crystal  symmetry  case  method  remark  result
Σ13 [001] STGB with a (320) boundary plane in FCC Ag  -  -  DFT (r2SCAN)  this method missed its lab check  grain boundary energy 0.490 J/m²; excess volume per area 0.26 Å
crystalline SbBr3  -  molecular crystal, space group Pnma  r2SCAN-D4//rev-vdW-DF2  the same calculation in rev-vdW-DF2 missed its lab check on differences between like compounds; the crystal's bond lengths may be wrong, to judge by measurements  static sublimation energy (no vibrations) 68.6 kJ/mol; sublimation enthalpy at 298 K 63.8 kJ/mol; D4 dispersion part of the static sublimation energy 36.7 kJ/mol
amorphous Ga-Zn oxide (Ga:Zn = 5:1)  -  O atom (neighbours Ga at 1.84 Å (which has 4 O), Ga at 1.87 Å (2 O), Ga at 1.89 Å (4 O); 2.82 Å from the defect) at an O vacancy holding one H (charge 0; as H on metal; the missing O was bonded to 3 Ga; nearest metals Ga at 1.6 Å, Ga at 1.8 Å, Ga at 2.3 Å, Ga at 3.4 Å and Ga at 3.5 Å)  HSE06 on r2SCAN geometries  a learned potential made the glass; this form is never the stable one in HSE06  net s spin on the atom (in its PAW sphere) 0.005 electrons; net p spin on the atom (in its PAW sphere) 0.029 electrons
[Cd(HO2)2(H2O)4]⁰(aq)  -  octahedral, singlet, ligand bound by 2 O, protonated at O ×2; ligand, in any protonation state: peroxide  ωB97M-V/SMD//B3LYP-D4 with no outer waters  -  lowest Wiberg bond order from Cd to the ligand's O 0.19; highest Wiberg bond order from Cd to the ligand's O 0.20; lowest Wiberg bond order from Cd to water 0.07; highest Wiberg bond order from Cd to water 0.08
gas-phase reaction Si(NEt2)4 + H2O → Si(NEt2)3(OH) + HNEt2  -  -  PBE0-D3(BJ)  -  magnitude of the transition state's imaginary frequency 544 cm-1; O-H distance in the transition state (breaking bond) 1.308 Å; Si-N distance in the transition state (breaking bond) 1.915 Å; N-H distance in the transition state (forming bond) 1.162 Å; Si-O distance in the transition state (forming bond) 2.170 Å
ZrO2:(Lu,Nb) in the polar Pca2₁ phase, on 6.25% and 6.25% of cation sites respectively  -  zero pressure, one Zr28Lu2Nb2O64 SQS  DFT (LDA)  not checked against measurements  Hill bulk modulus 220 GPa; Hill shear modulus 108 GPa
capacitor at V = 0 (film: wurtzite Al0.67Sc0.33N (0001), both electrodes: IrAl (001) with Ir termination)  -  thickness 8 cation layers, zigzag-chain ordering of the minority cation, IrAl in the CsCl structure strained to the film's in-plane lattice, single domain, abrupt interfaces  r2SCAN+rVV10  not checked against measurements; the electrode is strained by up to 5.7%  out-of-plane polarization in the film's middle as a share of the bulk's 97 %
antipolar orthorhombic (Pbca) HfO2 doped with 3.12 cat.% Ca, charge-compensated by oxygen vacancies on 1.56% of the O sites  -  epitaxially strained to the (001) plane of the polar phase at 0% biaxial strain, in its own lowest-energy orientation, single Hf31CaO63 SQS  HSE06 on r2SCAN+rVV10 geometries  not checked against measurements  energy relative to the polar Pca21 film -13.0 meV per formula unit
the reactant complex of the gas-phase reaction HfCpCl3 + Si(OH)2(OSiH3)2 → Hf(OSi(OH)(OSiH3)2)Cl3 + CpH  -  singlet; second reactant: a molecular model of a geminal silanol; surface modeled: silica  PBE0-D3(BJ)//ωB97X-D3(BJ)  not checked against measurements  enthalpy at 298 K relative to the separated reactants -61.9 kJ/mol
freestanding rutile-type TiO2 (P42/mnm) nanosheet with (100) faces and a thickness of 6 cation layers  -  (2×2) surface cell of 54 Å², 3 HF adsorbed per side  r2SCAN+rVV10  not checked against measurements  surface stress along the cell's 5.90 Å edge (positive if tensile) -0.18 N/m; surface stress perpendicular to the cell's 5.90 Å edge (positive if tensile) -0.30 N/m; magnitude of the shear surface stress along the cell's 5.90 Å edge 0.00 N/m
β-Si3N4  P63/m  interstitial Ir, net spin 1 μB at charge -2 and 0 μB at charge -3, in a metastable form at charge -2  hybrid DFT (HSE06)  one charge is never the lowest (negative U)  transition level above valence band (-2/-3) 3.81 eV; transition level below conduction band (-2/-3) 1.96 eV
step MoO2Cl2* + Si* → MoO2Cl* + SiCl* on Mo(110) with a preadsorbed Si coverage of 16.9 nm⁻²  -  slab area 1.12 × 10⁻¹⁴ cm² per cell  harmonic transition-state theory on r2SCAN+rVV10//rev-vdW-DF2  the same calculation in rev-vdW-DF2 missed its lab check on clean surfaces' barriers; the surface itself rearranges; the layer rearranges into a higher form than its reference, and a lower one may exist; a ligand has nearly left the adsorbed molecule  log10 of the forward rate constant in s⁻¹ (200 °C, per site at unit coverages) 4.0; log10 of the forward rate constant in s⁻¹ (300 °C, per site at unit coverages) 5.5; log10 of the forward rate constant in s⁻¹ (400 °C, per site at unit coverages) 6.5
amorphous oxide with a metal composition of In:Ga:Zn = 2:1:1  -  O atom (bonded to 2 In, 1 Ga and 1 Zn at 1.90 to 2.25 Å), sample 6, generated by quenching, no defect introduced  DFT (r2SCAN)  such values missed their lab check; a learned potential made the glass  quadrupole coupling C_Q of ¹⁷O -2.68 MHz; field-gradient asymmetry η 0.65
5-fold site of α-AlF3(01-12)  -  ligand transfer F* + BBr3 → Br* + BFBr2, which hands Br to a top Al atom (originally bonded to 5 F), periodic surface cell, 1.92 nm² in area  HSE06-D3(BJ)//r2SCAN+rVV10  r2SCAN+rVV10 missed its lab check on barriers; a lower path may exist  activation barrier (from the adsorbed state) 0.59 eV; transition-state energy (relative to the separated reactants) -0.51 eV; reverse barrier (from the adsorbed products) 0.81 eV
CaTiO3 (perovskite, 8 f.u. cell, 1 Y in place of Ca, 1 Al in place of Ti)  -  one SQS supercell relaxed to zero stress, P1 symmetry, pseudocubic a ≤ b ≤ c  r2SCAN+rVV10  not checked against measurements; includes local shifts around the defects  mean polar displacement of Ti along a 0.004 Å; mean polar displacement of Ti along b 0.016 Å; mean polar displacement of Ti along c 0.020 Å
Co(CH3C(O)CHC(CH2)O)(acac) adsorbed on Si-terminated CoSi2(111)  -  acac: acetylacetonate  rev-vdW-DF2  -  longest C-O bond length within the adsorbate 1.35 Å; longest Co-O bond length within the adsorbate 2.08 Å
pristine monoclinic HfO2(-111)  -  C atom (bonded to H, O and 2 C) of intact adsorbed iPrOH, coverage = 0.76/nm2  PBEsol ΔSCF on r2SCAN+rVV10 geometries  its lab check passed, but had no case like this  core-level C 1s binding energy (from the vacuum level of the adsorbate-free surface, calibrated to one measured line) 291.90 eV
diamond cubic silicon  Fd-3m  gallium at a substitutional site paired with carbon at an interstitial site (Ga(Si)–C(i)), lowest-energy structure taken separately for each charge  DD-r2SCAN  -  lowest principal value of the elastic dipole (positive if it expands the crystal) (charge 0) -4.1 eV; middle principal value of the elastic dipole (positive if it expands the crystal) (charge 0) 8.7 eV; highest principal value of the elastic dipole (positive if it expands the crystal) (charge 0) 15.6 eV
monoclinic IGZO  P2/m  nitrogen atom occupying an oxygen lattice site paired with the oxygen vacancy (N(O)–V(O)), cations ordered, energetically most favourable configuration at each charge  DD-r2SCAN  the pair may not be bound; the supercell may bias an open shell's anisotropy; not checked against measurements  slope of the formation energy with tensile biaxial strain in the (001) plane (charge +2, Fermi level at the valence band top) 40 meV/%; slope of the formation energy with tensile strain under uniaxial stress along [100] (charge +2, Fermi level at the valence band top) -7 meV/%
iodine loss from adsorbed SiBrI2 (SiBrI2* → SiBrI* + I*) on the Si/Ti-terminated C54-TiSi2(131) slab with bulk axes a < b < c  -  -  harmonic transition-state theory on RPBE//rev-vdW-DF2  a bond is so stretched that an adsorbate may be little more than its pieces  log10 of the backward rate constant in s⁻¹ (300 °C, per site at unit coverages) 2.2
P42/nmc tetragonal HfO2, Al on 6.25% of cation sites, compensating O vacancies on 1.56% of O sites  -  epitaxially strained to the (111) plane of the polar phase at -3% biaxial strain, in its own lowest-energy orientation, single Hf30Al2O63 SQS  DFT (r2SCAN)  the same calculation in r2SCAN+rVV10 missed its lab check; the tetragonal cell is distorted, and is tetragonal only on average  mean static permittivity (at fixed strain) 20.4; static permittivity normal to the film (at fixed strain, with its fourfold axis at about 55° to the film's normal) 19.1; lowest principal static permittivity (at fixed strain) 16.9; middle principal static permittivity (at fixed strain) 19.3; highest principal static permittivity (at fixed strain) 24.9
clean α-Al2O3(0001)  -  O atom (in C4H10AlO; bonded to C and Al, and to Al of the surface) of reacted AlMe2(OiPr) (split into C4H10AlO (on Al and O) and CH3 (on Al)), coverage = 0.73/nm2  r2SCAN on r2SCAN+rVV10 geometries  other products may be lower  Bader charge of O (ground state) -1.43 e; Bader charge of O (with the core hole, counting its charge) -0.82 e; adsorbate's gain of Bader electrons with the core hole (which overstates the charge transfer) 0.15
IrF6_ads + BH2_ads → IrF5_ads + BH2F_ads over Ir(111)  -  -  r2SCAN+rVV10//rev-vdW-DF2  the same calculation in rev-vdW-DF2 missed its lab check; a reactant or product has no intact minimum; further bonds break past the saddle  activation barrier from the separately adsorbed reactants 0.53 eV
WCl2/W(110)  -  -  rev-vdW-DF2  -  net Bader charge on the adsorbate -0.64 e; work function change on adsorption (one adsorbate per 1.14 nm²) -0.27 eV; highest harmonic wavenumber of the adsorbate 323 cm-1